Bi2O2Te (103) (I4/mmm) on an InP (110) (F-43m) substrate by r2SCAN+rVV10 with HSE06 band edges -> conduction offset (film less substrate) -0.89 eV
gallium aluminum antimonide (GaAlSb2) [R3m, #160], point defect Sb_Ga by DD-RSH-CAM (remark: further charges may be stable) -> transition level above valence band (+2/+1) 0.53 eV, transition level below conduction band (+2/+1) 0.63 eV, transition level above valence band (+1/0) 0.82 eV, transition level below conduction band (+1/0) 0.34 eV
Fe-Pd-Pt compound Fe3Pd3Pt2 [Cmmm, #65] by r2SCAN + SOC -> magnetic anisotropy constant 0.84 MJ/m³, magnetic anisotropy energy 0.20 meV per magnetic atom, magnetic anisotropy field 1.7 T, magnetic hardness parameter 0.85, bound on the energy product 292 kJ/m³
MoFe5Pt6 [Immm] by r2SCAN + SOC -> magnetic anisotropy constant 1.05 MJ/m³, magnetic anisotropy energy 0.22 meV per magnetic atom, magnetic anisotropy field 2.4 T, magnetic hardness parameter 1.05, bound on the energy product 236 kJ/m³
sodium gold arsenide (Na2AuAs) [Cmcm, #63] by r²SCAN -> quadrupole coupling size (Au) 602 MHz, highest NQR line (Au) 314 MHz
La-Ir compound LaIr [Pnma, #62] by r²SCAN -> quadrupole coupling size (Ir) 365 MHz, highest NQR line (Ir) 183 MHz
ScInSe2 [R3m], Pr on In's site by HSE (remark: further charges may be stable; 4f levels left out) -> transition level above valence band (+2/0) 0.11 eV, transition level below conduction band (+2/0) 0.29 eV
Ge3Si2O(PO4)6 [P-31c, #163], valence-band holes by HSE (remark: The holes are so heavy that they may hop rather than move in bands, which the calculation assumes) -> Seebeck coefficient at 600 K (doping 1e+21 per cm³) 205 μV/K
Zr6BCl14 [Cmce, #64] by r²SCAN -> nearest neighbours (Zr–B) 2.30 Å, nearest neighbours (Zr–Cl) 2.51 Å
Ir2Al9 [P21/c] by r²SCAN -> field gradient Vzz (Ir) 5.63 ×10²¹ V/m², field gradient's asymmetry (Ir) 0.71, quadrupole coupling size (Ir) 111 MHz, highest NQR line (Ir) 60.0 MHz
hexagonal strontium nickelate [P6_3/mmc, #194], valence-band holes by HSE06 + SOC -> highest power factor over relaxation time (300 K) 22 ×10¹⁰ W/(m K² s), highest power factor over relaxation time (600 K) 46 ×10¹⁰ W/(m K² s), highest power factor over relaxation time (900 K) 56 ×10¹⁰ W/(m K² s)
Ta-Mo-Au compound TaMoAu [P2_1/m, #11] by r²SCAN -> field gradient Vzz (Au) -9.58 ×10²¹ V/m², field gradient's asymmetry (Au) 0.00, quadrupole coupling size (Au) 127 MHz, highest NQR line (Au) 63.4 MHz
B-tantalum pentoxide, point defect Nb_Ta by r2SCAN with HSE06 band edges (remark: further charges may be stable) -> transition level below conduction band (0/-1) 0.39 eV
La-In-Bi compound La8InBi5 [I-4, #82] by r²SCAN -> Curie temperature 188 K, mean field temperature 250 K, Curie Weiss temperature 250 K, magnon bandwidth 438 meV
monoclinic fergusonite lutetium niobate, point defect W_Nb, in the growth limit that most favours this defect by r2SCAN with HSE06 band edges -> formation energy with Fermi level at valence band top (charge +1) -3.54 eV, formation energy with Fermi level at valence band top (charge 0) 0.47 eV, formation energy with Fermi level at valence band top (charge -1) 5.21 eV
Mn-Pd-Ag compound MnPd4Ag3 [I4/mmm, #139] by r2SCAN + SOC -> magnetic anisotropy constant -0.070 MJ/m³, magnetic anisotropy energy -0.055 meV per magnetic atom